Computed values

H interstitial near the GeO2–Ge(001) interface (0.3 Å from interface 2 in a-GeO2, bonded to 1 O for q = +1 and to 1 O for q = -1) was studied in HSE (remark: one site in one model; a metastable level; includes a wider rearrangement of the stack; the H stays a proton, with its electrons on the stack's own atoms; this method missed its lab check), where its transition level above valence band of Ge (0/-1) equals 0.45 eV, its transition level below conduction band of Ge (0/-1) equals 0.21 eV, its transition level above valence band of amorphous GeO2 (0/-1) equals 3.63 eV and its transition level below conduction band of amorphous GeO2 (0/-1) equals 1.55 eV.
Within r²SCAN, interstitial H near the interface of HfO2 on Ge(001) (1.2 Å into the Ge from interface 2, the lower (001) face of Ge against HfO2, bonded to 1 O at charge +1, bonded to 1 O at charge -1) (remark: one site in one model; a metastable level in HSE06; includes a wider rearrangement of the stack; the H stays a proton, with its electrons on the stack's own atoms; its depth differs with its charge; the same calculation in HSE06 missed its lab check) is found to have a transition level above valence band of Ge (0/-1) of 0.17 eV.